## N4 Nb1 Ta1 Zr2 in Pmm2, orthorhombic, Bi replacing Nb (Bi_Nb), 1 of 4 replaced
r2SCAN results
substitution energy: 6.7 eV

## Mo1 O8 Pb2 W1 in I-4, tetragonal
r2SCAN results
calculated band gap: 3.0 eV

## C in Fd-3m, (111) surface, 14.4 Å film, hydrogen-capped
SCC-DFTB+LJ (tight binding) results
calculated smallest direct gap: 7.099 eV
expt.: bulk C (diamond, Fd-3m): smallest direct gap = 7.12 eV (onset of direct absorption, natural diamond, optical absorption)

## fcc Sc
r²SCAN+rVV10 results
density of states within about 0.4 eV of the Fermi level: 1.788 states/eV per atom

## Al8 Cu2 Pt1 Ru1 in C222, orthorhombic, neutral Al vacancy defect (Vac_Al) (next to 11 Al, 2 Cu and 2 Pt), relative to the pure elements, supercell of 36 atoms
PET-OMat-S (machine-learned potential) results
formation energy: 0.9 eV

## C1 Hf2 N2 Ti1 in Imm2, orthorhombic, (010) slab, 6.8 Å thick film
PBE+rVV10L results
remark: doubtful: it includes the strain energy of another functional's geometry
surface energy: 1.8 J/m2

## B4 Mo1 in Immm, orthorhombic, (110) slab, 7.6 Å thick film
LDA results
density of states within about 0.2 eV of the Fermi level: 0.265 states/eV per atom

## O1 Sn1 in Pmn2_1, orthorhombic
optB88-vdW results
calculated band gap: 1.7 eV
expt.: O1 Sn1 (P4/nmm): band gap = 0.7 eV (indirect, approximate)

## Cd2 S1 Te1 in P3m1, trigonal
PET-OMat-S (machine-learned potential) results
shear modulus (Hill average): 13.63 GPa
Young's modulus (Hill average): 36.87 GPa
elastic constant C11: 60.75 GPa
elastic constant C12: 33.72 GPa
elastic constant C13: 28.66 GPa
elastic constant C33: 70.63 GPa

## Bi1 Pb1 in P4/mmm, tetragonal, (110) slab, 12.5 Å thick film
PBEsol results
remark: doubtful: it includes the strain energy of another functional's geometry
surface energy: 0.5 J/m2

## SnSiGe2 in P-4m2, neutral Sn-on-Si antisite, 32-atom cell, from the pure elements
LDA results
formation energy: -0.1 eV

## χ-WCo3
PBEsol results
lattice constant a: 5.055 Å
lattice constant c: 4.052 Å
density: 13.36 g/cm³
mean distance to the nearest neighbour: 2.471 Å
shortest distance between two atoms: 2.454 Å
expt.: a = 5.12, c = 4.12 Å (DO19)